Computed values

O_ad on Cp/Ir(111) with a Cp surface density of 1.2 nm⁻², supercell area of 1.61 nm²; rev-vdW-DF2 (remark: this method missed its lab check on clean surfaces; the clean surface's cell may differ in width); shift in adsorption energy vs. the clean surface (positive if weaker): 0.03 eV
MoBr4 adsorbed on the Si-terminated (110) face of Mo3Si after preadsorption of 3.7 N(CH3)2 species per nm², supercell area of 1.35 nm²; RPBE//rev-vdW-DF2 (remark: the same calculation in rev-vdW-DF2 missed its lab check on clean surfaces; the layer rearranges into a higher form than its reference, and a lower one may exist; it may split as it lands; the search may have missed a lower arrangement of the layer); shift in adsorption energy vs. the clean surface (positive if weaker): 2.60 eV
Ru(Me-amd) adsorbed on Ru(10-15) precovered with 13.3 O per nm², 1.35 nm² cell, Me-amd: N,N'-dimethylacetamidinate; r2SCAN+rVV10//rev-vdW-DF2 (remark: the same calculation in rev-vdW-DF2 missed its lab check on clean surfaces; the layer rearranges into a higher form than its reference, and a lower one may exist; the search may have missed a lower arrangement of the layer; it binds differently on the clean surface); shift in adsorption energy vs. the clean surface (positive if weaker): 1.85 eV
SiH3SiHSiH3 adsorbed on Si-terminated TaSi2(10-12) precovered with 11.8 Si per nm², 1.53 nm² cell; rev-vdW-DF2 (remark: this method missed its lab check on clean surfaces; an adsorbate has partly split; an adsorbed state may be short-lived); shift in adsorption energy vs. the clean surface (positive if weaker): 0.33 eV
SiH2I* on Si-terminated NbSi2(10-12) precovered with 13.7 Si*/nm², supercell area of 1.53 nm²; RPBE//rev-vdW-DF2 (remark: the same calculation in rev-vdW-DF2 missed its lab check on clean surfaces; a bond is so stretched that an adsorbate may be little more than its pieces; the layer has a lower arrangement that the search missed; the clean surface was searched harder than the layer); shift in adsorption energy vs. the clean surface (positive if weaker): 0.26 eV
Al(CH3CH(CH2)CH3)3 adsorbed on Al-terminated RuAl(100) precovered with 2.5 (Cp) per nm², supercell area of 1.61 nm²; RPBE//rev-vdW-DF2 (remark: the same calculation in rev-vdW-DF2 missed its lab check on clean surfaces; it binds differently on the clean surface); shift in adsorption energy vs. the clean surface (positive if weaker): 0.43 eV
Si3H8 on Co/Si-terminated CoSi(100) with 8.5 preadsorbed Cl atoms/nm², supercell area of 1.17 nm²; RPBE//rev-vdW-DF2 (remark: the same calculation in rev-vdW-DF2 missed its lab check on clean surfaces; the surface itself rearranges; it may split as it lands; an adsorbate has partly split; an adsorbed state may be short-lived; it binds differently on the clean surface); shift in adsorption energy vs. the clean surface (positive if weaker): 2.33 eV
Cu(P(CH3)3)(acac) adsorbed on Al-terminated θ-CuAl2(001) precovered with 10.9 Al per nm², 1.83 nm² cell, acac: acetylacetonate; rev-vdW-DF2 (remark: this method missed its lab check on clean surfaces; the surface itself rearranges; an adsorbed state may be short-lived; it may split as it lands; a bond is so stretched that an adsorbate may be little more than its pieces; the clean surface was searched harder than the layer; it binds differently on the clean surface); shift in adsorption energy vs. the clean surface (positive if weaker): 0.69 eV
Ni(CH2CHCH2)2 adsorbed on the mixed nickel/silicon-terminated (111) face of NiSi already carrying 7.8 nickel adatoms per square nanometer, supercell area of 1.16 nm²; optB88-vdW//rev-vdW-DF2 (remark: the same calculation in rev-vdW-DF2 missed its lab check on clean surfaces; an adsorbed state may be short-lived; it binds differently on the clean surface); shift in adsorption energy vs. the clean surface (positive if weaker): -0.59 eV
MoOCl4 on silicon-terminated tetragonal MoSi2(112) with a pre-existing CH3 coverage of 6.5 per nm², supercell area of 1.24 nm²; optB88-vdW//rev-vdW-DF2 (remark: the same calculation in rev-vdW-DF2 missed its lab check on clean surfaces; the surface itself rearranges; the layer rearranges into a higher form than its reference, and a lower one may exist; an adsorbed state may be short-lived; it may split as it lands; the layer has a lower arrangement that the search missed; may include a further rebuilding of the surface); shift in adsorption energy vs. the clean surface (positive if weaker): 1.25 eV
AlH3(N(CH3)3) adsorbate on Mo(110) predosed with 5.3 I per square nanometre, supercell area of 1.12 nm²; RPBE//rev-vdW-DF2 (remark: the same calculation in rev-vdW-DF2 missed its lab check on clean surfaces; it may split as it lands; an adsorbed state may be short-lived); shift in adsorption energy vs. the clean surface (positive if weaker): 1.62 eV
atomic H adsorbed on Si-terminated CoSi2(111) precovered with 3.4 acac per nm², 1.49 nm² cell, acac: acetylacetonate; optB88-vdW//rev-vdW-DF2 (remark: the same calculation in rev-vdW-DF2 missed its lab check on clean surfaces; the surface itself rearranges; the layer rearranges into a lower form than its reference; the clean surface's cell may differ in width); shift in adsorption energy vs. the clean surface (positive if weaker): 0.11 eV
CH3 on EtCp-precovered Rh(111) (1.9 EtCp/nm²), supercell area of 1.57 nm²; rev-vdW-DF2 (remark: this method missed its lab check on clean surfaces; the clean surface's cell may differ in width); shift in adsorption energy vs. the clean surface (positive if weaker): 0.15 eV